First-principles data

Task: estimate the rVV10 result for ZrVSe2Te2 in P2/m.
Answer: lowest optical-branch frequency at the BZ center (negative for an imaginary mode) 76.39 cm^-1

Q: What does PET-MAD-S 1.6 (machine-learned potential) give for ScYCSe in P6₃mc?
A: The lowest optical-branch frequency at the BZ center (negative for an imaginary mode) is 83.75 cm^-1.

Task: estimate the PET-OMat-S (machine-learned potential) result for Ga₂AgLiTe₄ in I-4 (uniaxially strained by +3.6% along [110]).
Answer: lowest optical-branch frequency at the BZ center (negative for an imaginary mode) 35.36 cm^-1

Q: What does GGA-PBEsol give for Au₆Fr₂Se₃S in Cm?
A: The lowest optical-branch frequency at the BZ center (negative for an imaginary mode) is 14.66 cm^-1.

Task: estimate the PET-OMAD-S (machine-learned potential) result for ScCa₂Se₃ in Immm.
Answer: lowest optical-branch frequency at the BZ center (negative for an imaginary mode) 99.96 cm^-1

Q: What does PET-MAD-S 1.6 (machine-learned potential) give for Al5N2AsSb2 in Cm?
A: The lowest optical-branch frequency at the BZ center (negative for an imaginary mode) is 71.42 cm^-1.

Q: What does r2SCAN+D3(BJ) give for AsS₂ in C2?
A: The lowest optical-branch frequency at the BZ center (negative for an imaginary mode) is 34.54 cm^-1.

Q: What does r²SCAN give for BaLi₂I₄ in C2/m?
A: The lowest optical-branch frequency at the BZ center (negative for an imaginary mode) is 21.96 cm^-1.

Task: estimate the r²SCAN result for AgCu₃Nb₆ in Amm2 (-1.5% isotropic strain within the (010) plane).
Answer: lowest optical-branch frequency at the BZ center (negative for an imaginary mode) 52.03 cm^-1

Task: estimate the SevenNet-l3i5 (machine-learned potential) result for CaSr3S4 in P4/mmm.
Answer: lowest optical-branch frequency at the BZ center (negative for an imaginary mode) 59.07 cm^-1

Task: estimate the r²SCAN result for CdMgSSe in Pmm2.
Answer: lowest optical-branch frequency at the BZ center (negative for an imaginary mode) 66.43 cm^-1, isotropic average of the lattice thermal conductivity tensor at room temperature 9.772 W/mK and Tr(κ_L)/3 at room temperature with zero isotopic mass variance 10.16 W/mK

Task: estimate the GGA-PBEsol result for SnCdLi₂Se₄ in I-42m.
Answer: lowest optical-branch frequency at the BZ center (negative for an imaginary mode) 50.91 cm^-1